DFT results

Compound, Space group, Case, Method, Remark, E_surf [J m-2], lab value
(101̄0) Zr₃CN₂ surface, P3̄m1, 5.6 Å thick film, DFT (LDA), doubtful: it includes the strain energy of another functional's geometry, 3.17, -
(001) orthorhombic PtSi surface, Pnma, 5.9 Å thick film, BLYP, doubtful: it includes the strain energy of another functional's geometry, 0.96, -
(100) Sr₂Pb₃ surface, P4/mbm, 12.6 Å thick film, r²SCAN+D3(BJ), doubtful: it includes the strain energy of another functional's geometry, 0.65, -
(100) HfTiSi₂ surface, Pmn2₁, 3.7 Å thick film, DFT (r2SCAN), doubtful: it includes the strain energy of another functional's geometry, 2.03, -
(100) SiO₂ surface, Pna2₁, 10.2 Å thick film, SevenNet-l3i5+D3(BJ) (machine-learned potential), -, 2.16, SiO2 (phase not stated): mean surface energy = 0.287 J/m² (surface free energy in vacuo)
Hg3Zn2SeTe4, Cm, "(010) surface, 6.7 Å film", DFT (LDA), doubtful: it includes the strain energy of another functional's geometry, 0.38, -
(100) CoAl₆ surface, C2/m, 4.3 Å thick film, DFT-PBE, -, 1.21, -
(001) Ti₂NbN₃ surface, I4/mmm, 6.4 Å thick film, DFT-PBEsol, -, 1.59, -
AgAuPdSn, Pmn21, "(100) surface, 4.7 Å film", AM05, doubtful: it includes the strain energy of another functional's geometry, 0.97, -
(110) AlSb surface, -, 4.4 Å thick film, DFT-PBEsol, -, 0.54, -
(001) GeO₂ surface, I4₁/amd, 6.8 Å thick film, DFT-PBEsol, -, 1.89, -
SrCaGe, Pnma, "(001) surface, 18.4 Å film", PBE+D3(BJ), doubtful: it includes the strain energy of another functional's geometry, 0.80, -
(112̄0) TaSnS₂ surface, P6₃/mmc, 8.2 Å thick film, DFT-PBEsol, -, 1.26, -
(100) rutile VO₂ surface, -, 4.6 Å thick film, DFT (LDA), doubtful: it includes the strain energy of another functional's geometry, 1.27, -
(001) Th2S3-type Ti₂O₃ surface, -, 16.4 Å thick film, DFT (LDA), doubtful: it includes the strain energy of another functional's geometry, 2.33, -
HfSiO4, Cmmm, "(010) surface, 6.6 Å film", DFT-PBEsol, doubtful: it includes the strain energy of another functional's geometry, 1.12, -